DFT results

PET-MAD corrected by r²SCAN, by classical dynamics predicts that Na2SiS3 [Cmc2_1, #36] has an activation energy for Na diffusion with 2% Na vacancies from MD with a DFT-corrected potential of 0.42 eV, a log10 of the Na tracer diffusion coefficient (or its upper bound) at 600 K with 2% Na vacancies, from MD with a DFT-corrected potential of -7.15 cm²/s and a log σ_ion (or upper bound) for Na at T = 600 K and 2% Na-site vacancy concentration of -2.28 log₁₀ of S/cm.
PET-MAD corrected by r²SCAN, by classical dynamics gives Na7O2(PO4) [Pna21] (element: Na, temperature: 600, vacancies: 2) an activation energy for Na diffusion with 2% Na vacancies from MD with a DFT-corrected potential of 0.30 eV.
PET-MAD corrected by r²SCAN, by classical dynamics predicts that Na5WSbSe2S6 [P2, #3] has an activation energy for Na diffusion with 2% Na vacancies from MD with a DFT-corrected potential of 0.12 eV, a log10 of the Na tracer diffusion coefficient (or its upper bound) at 600 K with 2% Na vacancies, from MD with a DFT-corrected potential of -4.74 cm²/s and a log σ_ion (or upper bound) for Na at T = 600 K and 2% Na-site vacancy concentration of 0.21 log₁₀ of S/cm.
PET-OMat corrected by r²SCAN, by classical dynamics predicts that NaCoMnO4 [Pmmn, #59] (element: Na, temperature: 600, vacancies: 2) (remark: the mean slope of a curved Arrhenius plot) has an activation energy for Na diffusion with 2% Na vacancies from MD with a DFT-corrected potential of 0.38 eV.